PBE0-D3(BJ)/SMD//B3LYP-D4 gives the aqueous cleavage of the Si-Si bond of SiH(SiH3)(OH)-SiH3 (a cluster model of silicon) by F⁻ with NH4⁺ (3 further explicit waters, etchant at 1 mol/L, its parts already together, associative path) (remark: this method missed its lab check) a G_rel of the product complex (25 °C, reference: infinitely separated reactants) of -55.0 kJ/mol.
ωB97M-V//ωB97X-D3(BJ) predicts that the gas-phase dissociative ionization e⁻ + RuH(iPr-amd)(CO)2 → Ru(iPr-amd)(CO)2⁺ + H + 2 e⁻ (iPr-amd: N,N'-diisopropylacetamidinato) (remark: not checked against measurements; a ground state's spin is unsure) has a reaction threshold energy from thermochemistry at 0 K of 9.71 eV.
r²SCAN+rVV10 gives a shorted thin-film capacitor of wurtzite-structured Zn0.67Mg0.33O(0001) with Si-terminated CoSi2(111) as top and bottom electrodes (8 cation planes thick, ordered alloy with zigzag chains of the rarer cation, fluorite-type CoSi2 strained to fit the film, single domain) (remark: not checked against measurements; an electrode reconstructed; an interface reacted; a band edge is near the Fermi level in r2SCAN+rVV10, so carriers may spill into the film) a zero-field surface-normal polarization of the local structure at mid-thickness (layered hexagonal P6₃/mmc phase taken as P = 0) of 83.9 μC cm⁻² and an electric displacement D at the film center of 84.7 μC cm⁻².
r²SCAN gives a Ga atom (bonded to 5 O; 2.94 Å from the defect) at an O vacancy with one H 2.9 Å away (charge -1; as H on metal; the missing O was bonded to 3 Ga; the metals nearest to the vacant site are Ga at 1.3 Å, Ga at 1.6 Å, Ga at 2.6 Å, Ga at 3.5 Å and Ga at 3.5 Å) in amorphous Ga2O3 (remark: such values missed their lab check; a learned potential made the glass; metals trap two of the electrons) a ⁷¹Ga quadrupolar coupling constant C_Q of -12.6 MHz and a quadrupole asymmetry parameter η of 0.78.